First-principles data

| Compound | Theory | Result |
|---|---|---|
| Ti(C2H4)Br3 adsorbed on the Al-terminated Al3Ti(110) surface | rev-vdW-DF2 | nearest surface Al distance from adsorbate Ti 2.73 angstrom; shortest Ti(adsorbate)–Ti(surface) bond length 2.77 angstrom; nearest surface Al distance from adsorbate Br 2.50 angstrom; nearest surface Al distance from adsorbate C 2.05 angstrom; r_max(Ti–Br), adsorbate-internal bonds 2.67 angstrom; Ti–C bond length in the adsorbate 2.37 angstrom |
| Ti(CH3CH(CH2)CH3)(CH3)Cl2 adsorbed on Al-terminated γ-TiAl(110) | rev-vdW-DF2 | nearest surface Al distance from adsorbate Ti 2.72 angstrom; shortest Ti(adsorbate)–Ti(surface) bond length 2.72 angstrom; nearest surface Al distance from adsorbate C 2.16 angstrom; nearest surface Al distance from adsorbate Cl 2.34 angstrom; r_max(Ti–C), adsorbate-internal bonds 2.40 angstrom; r_max(C–C), adsorbate-internal bonds 1.55 angstrom |